Computed values

DFT (PBEsol) gives CaOF in #12 an energy of formation of -3.00 eV per atom.

DFT (PBEsol) predicts that BaSeI in #71 has a volume of 39.6 Å³ per atom.

r2SCAN meta-GGA predicts that La2SmAg in I4/mmm (remark: not the ground state) has a net moment of 1.95 μB per atom.

HSE06 hybrid DFT gives Co₃PdNi₂ in #38 a calculated band gap of 0.00 eV.

r2SCAN+D3(BJ) gives 4Hb-TaS2 in P63/mmc (+3% uniaxial strain along [1-100]) a lattice constant c of 23.69 Å, a density of 6.949 g/cm³, a mean distance to the nearest neighbour of 2.466 Å, a shortest distance from S to its first shell of neighbours of 2.461 Å, a longest distance from S to its first shell of neighbours of 2.500 Å and a mean transverse strain of -0.619 %. Experiment gives unstrained TaS2 (4Hb, P63/mmc) a = 3.332, c = 23.62 Å. Experiment gives unstrained TaS2 (hexagonal) a density of 6.86 g/cm³ (298 K).

r2SCAN meta-GGA predicts that ordered HfGe₀.₅Si₀.₅O₄ in #82 (under biaxial strain of +1.5% in the (001) plane, other dimensions fixed) has a calculated smallest direct gap of 5.092 eV.

HSE06 hybrid DFT gives CdGeCl₄ in #12 (cell parameters taken from CdGeBr₄) a calculated smallest direct gap of 4.386 eV.

rigid-ion Morse (force field) gives Ca2Zr3O8 in C2/m a bulk modulus of 116 GPa.

HSE06 hybrid DFT gives SrMgGe₄ in #191 (remark: doubtful: it includes the strain energy of another functional's geometry) an energy of formation of -0.15 eV per atom.

evGW@r2SCAN gives CuNbO₃ in #14 ((001) in-plane biaxial strain of -1%) a calculated band gap of 1.53 eV. In the lab, unstrained CuNbO3 (monoclinic, C2/m) shows a band gap of 2.0 eV.

HSE06 hybrid DFT predicts that VAu in #11 has a calculated band gap of 0.00 eV.

rev-vdW-DF2 gives YbOCl in #166 (remark: 4f levels left out) a calculated smallest direct gap of 4.853 eV.